product complex of the gas-phase protolysis Rh(EtCp)(cod) + CH3OH → Rh(CH3O)(cod) + EtCpH, singlet; EtCpH: 1-ethylcyclopentadiene, cod: 1,5-cyclooctadiene; PW6B95-D3(BJ)//ωB97X-D3(BJ) (remark: not checked against measurements); ΔH_298 with respect to the isolated reactants 89.4 kJ/mol
intermediate of the gas-phase reaction Mo(N(CH3)2)4 + cyclo[NHSiH2NHSiH2] → Mo(NHSiH2NHSiH2N(CH3)2)(N(CH3)2)3, singlet, with both the old and the new bonds; second reactant: a molecular model of a silazane ring of two Si; surface modeled: silicon nitride; r2SCAN-D4//ωB97X-D3(BJ) (remark: not checked against measurements; a structure keeps a stray imaginary mode); ΔH_298 with respect to the isolated reactants -34.7 kJ/mol
the product complex of the gas-phase protolysis RuCp2 + CH3C(O)OH → Ru(CH3C(O)O)Cp + CpH, singlet; r2SCAN-D4//ωB97X-D3(BJ) (remark: not checked against measurements); ΔH_298 with respect to the isolated reactants 68.8 kJ/mol
the reactant complex of the gas-phase oxidative addition MoI4 + H2O → MoH(OH)I4, triplet; r2SCAN-D4//ωB97X-D3(BJ) (remark: not checked against measurements); ΔH_298 with respect to the isolated reactants -41.7 kJ/mol
the product complex of the gas-phase ligand exchange WBr5 + Al(C2H5)3 → W(C2H5)Br4 + Al(C2H5)2Br, doublet; PW6B95-D3(BJ)//ωB97X-D3(BJ) (remark: not checked against measurements; strong spin-orbit coupling is left out); ΔH_298 with respect to the isolated reactants -172.1 kJ/mol
gas-phase product complex Sc(N(CH$_3$)$_2$)2Br·HN(CH$_3$)$_2$ from the protonolysis Sc(N(CH$_3$)$_2$)3 + HBr, 2S+1 = 1; PBE0-D3(BJ)//ωB97X-D3(BJ) (remark: not checked against measurements); ΔH_298 with respect to the isolated reactants -267.4 kJ/mol
product complex of the gas-phase protolysis Mo((CH3)3CN)2(N(CH3)2)2 + HCOOH → Mo((CH3)3CN)2(N(CH3)2)(HCOO) + HN(CH3)2, 2S+1 = 1; ωB97M-V//ωB97X-D3(BJ) (remark: not checked against measurements); ΔH_298 with respect to the isolated reactants -99.9 kJ/mol
product complex of the gas-phase silylation Ni(EtCp)2 + SiH4 → Ni(EtCp)(SiH3) + EtCpH, triplet; EtCpH: 1-ethylcyclopentadiene; r2SCAN-D4//ωB97X-D3(BJ) (remark: not checked against measurements); ΔH_298 with respect to the isolated reactants 92.9 kJ/mol
intermediate in the gas-phase exchange of ligands between W(CH$_3$)$_3$Br$_2$ and Al(CH$_3$)$_3$ to give W(CH$_3$)$_4$Br and Al(CH$_3$)$_2$Br, doublet, both the original and the newly formed bonds present; r2SCAN-D4//ωB97X-D3(BJ) (ωB97X-V for some structures) (remark: not checked against measurements; strong spin-orbit coupling is left out); ΔH_298 with respect to the isolated reactants -27.0 kJ/mol
reactant-complex minimum on the gas-phase potential energy surface for the silylation CoCl$_2$ + SiHCl$_3$ → Co(SiCl$_3$)Cl + HCl, 2S + 1 = 4; PBE0-D3(BJ)//ωB97X-D3(BJ) (remark: not checked against measurements); ΔH_298 with respect to the isolated reactants -30.9 kJ/mol
product adduct of the vapor-phase abstraction step Zn(CH$_3$)$_2$ + O → Zn(CH$_2$)(CH$_3$) + OH, on the triplet surface; PBE0-D3(BJ)//ωB97X-D3(BJ) (remark: not checked against measurements; a structure keeps a stray imaginary mode); ΔH_298 with respect to the isolated reactants -140.7 kJ/mol
an intermediate of the gas-phase ligand exchange IrF6 + Ga(CH3)3 → Ir(CH3)F5 + Ga(CH3)2F, quartet, whose only reacting bonds are the old Ir-F and the new Ga-F; ωB97M-V//ωB97X-D3(BJ) (remark: not checked against measurements; strong spin-orbit coupling is left out); ΔH_298 with respect to the isolated reactants -198.0 kJ/mol
intermediate in the gas-phase exchange of ligands between ReCl$_5$ and AlH(CH$_3$)$_2$ to give ReHCl$_4$ and Al(CH$_3$)$_2$Cl, triplet, with both the old and the new bonds, off the path; r2SCAN-D4//ωB97X-D3(BJ) (remark: not checked against measurements; strong spin-orbit coupling is left out); ΔH_298 with respect to the isolated reactants -165.7 kJ/mol
reactant complex (RC) of the protolysis WO(NH$_2$)$_3$Cl(g) + NH$_3$(g) → WO(NH$_2$)$_4$(g) + HCl(g), 2S+1 = 1; PW6B95-D3(BJ)//ωB97X-D3(BJ) (remark: not checked against measurements); ΔH_298 with respect to the isolated reactants -33.1 kJ/mol
product complex of the gas-phase protonolysis Ta(N(CH$_3$)$_2$)5 + CH$_3$OH → Ta(N(CH$_3$)$_2$)4(CH$_3$O) + HN(CH$_3$)$_2$, 2S+1 = 1; ωB97M-V//ωB97X-D3(BJ) (remark: not checked against measurements); ΔH_298 with respect to the isolated reactants -120.5 kJ/mol
intermediate of the proton-transfer (protolysis) reaction RhClF5 + HCl → RhCl2F4 + HF in the gas phase, quartet, whose only reacting bonds are the old Rh-F and the new H-F, off the path; PBE0-D3(BJ)//ωB97X-D3(BJ) (remark: not checked against measurements); ΔH_298 with respect to the isolated reactants -96.5 kJ/mol
the product complex of the gas-phase silylation NbBr5 + Si2Cl6 → Nb(SiCl3)Br4 + SiBrCl3, singlet; PW6B95-D3(BJ)//ωB97X-D3(BJ) (remark: not checked against measurements); ΔH_298 with respect to the isolated reactants -20.6 kJ/mol
pre-reactive complex in the gas-phase insertion reaction of SnCl$_2$ with SiF$_2$ to give Sn(SiClF$_2$)Cl, 2S+1 = 1; ωB97M-V//ωB97X-D3(BJ) (remark: not checked against measurements); ΔH_298 with respect to the isolated reactants -47.0 kJ/mol
an intermediate of the gas-phase ligand exchange WO(CH3)2F2 + Al(CH3)3 → WO(CH3)3F + Al(CH3)2F, singlet, with both the old and the new bonds; r2SCAN-D4//ωB97X-D3(BJ) (ωB97X-V for some structures) (remark: not checked against measurements); ΔH_298 with respect to the isolated reactants -92.9 kJ/mol
reactant complex (RC) of the protolysis W(NH$_2$)$_3$Cl$_2$(g) + NH$_3$(g) → W(NH$_2$)$_4$Cl(g) + HCl(g), spin-1/2 state; PW6B95-D3(BJ)//ωB97X-D3(BJ) (remark: not checked against measurements; strong spin-orbit coupling is left out); ΔH_298 with respect to the isolated reactants -66.9 kJ/mol
an intermediate of the gas-phase ligand exchange MoHF5 + BH3 → MoH2F4 + BH2F, singlet, with both the old and the new bonds, off the path; ωB97M-V//ωB97X-D3(BJ) (remark: not checked against measurements); ΔH_298 with respect to the isolated reactants -70.4 kJ/mol
precursor complex in the gas-phase ligand metathesis of RhCl(PF3)2 with SiH(CH3)3 giving RhH(PF3)2 and SiCl(CH3)3, total electron spin 0; PW6B95-D3(BJ)//ωB97X-D3(BJ) (remark: not checked against measurements); ΔH_298 with respect to the isolated reactants -100.1 kJ/mol
intermediate of the gas-phase ligand exchange Ru(CH3)Cp(CO)2 + GeH4 → RuHCp(CO)2 + GeH3CH3, singlet state, reacting bonds present: old Ru–C and new Ru–H only; PW6B95-D3(BJ)//ωB97X-D3(BJ) (remark: not checked against measurements); ΔH_298 with respect to the isolated reactants 171.3 kJ/mol
intermediate in the gas-phase exchange of ligands between WH$_2$Cl$_4$ and BH$_3$ to give WH$_3$Cl$_3$ and BH$_2$Cl, on the singlet surface, new bonds made with the old ones still present; PW6B95-D3(BJ)//ωB97X-D3(BJ) (remark: not checked against measurements); ΔH_298 with respect to the isolated reactants -122.8 kJ/mol